formula & symmetry & method & density of states within about 0.2 eV of the Fermi level [states/eV per atom] & shear modulus (Hill average) [GPa] & Young's modulus (Hill average) [GPa] & Poisson's ratio (Hill average) & longitudinal speed of sound in a polycrystal [km/s] & transverse speed of sound in a polycrystal [km/s] \\
\hline
AgCu₅ & Cmmm & DFT-PBEsol & 0.295 & 50.30 & 136.3 & 0.355 & 4.825 & 2.287 \\